- Lu6Se5 in C2/m, +1.6% biaxial strain in the (001) plane, other dimensions held: HSE06 hybrid DFT mean density of states in a window of roughly ±0.4 eV centred on EF 0.468 states/eV per atom